Calculated properties

Q: What does a collision-limit estimate on ωB97M(2)//PBE0-D3(BJ) give for the gas-phase reaction Fe(iPr-fmd)2 → Fe(iPr-fmd) + iPr-fmd (iPr-fmd: N,N'-diisopropylformamidinato) (remark: not checked against measurements; a ground state's spin is unsure)?
A: The maximum possible log10 k∞ at 200 °C, k∞ in s⁻¹ is -27.0, the maximum possible log10 k∞ at 300 °C, k∞ in s⁻¹ is -18.7 and the maximum possible log10 k∞ at 400 °C, k∞ in s⁻¹ is -12.8.

Q: What does a collision-limit estimate on ωB97M(2)//PBE0-D3(BJ) give for the gas-phase reaction LaCl2(NEtMe) → LaCl2 + NEtMe (remark: not checked against measurements)?
A: The maximum possible log10 k∞ at 200 °C, k∞ in s⁻¹ is -21.6, the maximum possible log10 k∞ at 300 °C, k∞ in s⁻¹ is -14.5 and the maximum possible log10 k∞ at 400 °C, k∞ in s⁻¹ is -9.4.

Task: estimate the a collision-limit estimate on ωB97M(2)//PBE0-D3(BJ) result for the gas-phase reaction AlF3(OH2) → AlF3 + H2O (remark: not checked against measurements).
Answer: maximum possible log10 k∞ at 200 °C, k∞ in s⁻¹ 3.2, maximum possible log10 k∞ at 300 °C, k∞ in s⁻¹ 5.4 and maximum possible log10 k∞ at 400 °C, k∞ in s⁻¹ 7.0

Task: estimate the a collision-limit estimate on r2SCAN-D4//PBE0-D3(BJ) result for the gas-phase reaction WOF4(py) → WOF4 + pyridine (py: pyridine) (remark: not checked against measurements).
Answer: maximum possible log10 k∞ at 200 °C, k∞ in s⁻¹ 6.3, maximum possible log10 k∞ at 300 °C, k∞ in s⁻¹ 8.5 and maximum possible log10 k∞ at 400 °C, k∞ in s⁻¹ 9.9

Task: estimate the a collision-limit estimate on r2SCAN-D4//PBE0-D3(BJ) result for the gas-phase reaction NHBr2 → NHBr + Br (remark: not checked against measurements).
Answer: maximum possible log10 k∞ at 200 °C, k∞ in s⁻¹ -0.2, maximum possible log10 k∞ at 300 °C, k∞ in s⁻¹ 2.7 and maximum possible log10 k∞ at 400 °C, k∞ in s⁻¹ 4.7

Q: What does a collision-limit estimate on CCSD(T)//PBE0-D3(BJ) give for the gas-phase reaction CoMe(CO)4 → Co(CO)4 + Me (remark: not checked against measurements; a large T1 diagnostic)?
A: The maximum possible log10 k∞ at 200 °C, k∞ in s⁻¹ is -1.5, the maximum possible log10 k∞ at 300 °C, k∞ in s⁻¹ is 2.0 and the maximum possible log10 k∞ at 400 °C, k∞ in s⁻¹ is 4.5.

Q: What does a collision-limit estimate on PBE0-D3(BJ) give for the gas-phase reaction BMe(NH2)2 → B(NH2)2 + Me (remark: not checked against measurements)?
A: The maximum possible log10 k∞ at 200 °C, k∞ in s⁻¹ is -28.4, the maximum possible log10 k∞ at 300 °C, k∞ in s⁻¹ is -20.2 and the maximum possible log10 k∞ at 400 °C, k∞ in s⁻¹ is -14.4.

Q: What does a collision-limit estimate on r2SCAN-D4//PBE0-D3(BJ) give for the gas-phase reaction ZnMe(SiH3) → ZnMe + SiH3 (remark: not checked against measurements)?
A: The maximum possible log10 k∞ at 200 °C, k∞ in s⁻¹ is -12.8, the maximum possible log10 k∞ at 300 °C, k∞ in s⁻¹ is -7.5 and the maximum possible log10 k∞ at 400 °C, k∞ in s⁻¹ is -3.9.